Simulation summary

r2SCAN+rVV10 run on a free-standing (001) film of 6 cation layers cut from polar orthorhombic (Pca21) ZrO2, polar axis c, 1×2 cell, with 2 × (OH⁻ added on the positive face and H⁺ added on the negative face), doped with 2 Sc for Zr and 1 O vacancy per 53 Å² cell, dopants in the outermost cation layer at the polarization's positive face (remark: not checked against measurements; includes a lasting rearrangement of the host) finished: ⟨ECoN⟩ of Sc = 5.8, avg. bond length (Sc) = 2.117 Å, average Bader charge of Sc = 2.10 e, Sc–Sc NN distance = 3.34 Å, minimum Sc–oxygen vacancy separation = 3.92 Å, average change in bond vectors far from the dopants = 0.09 Å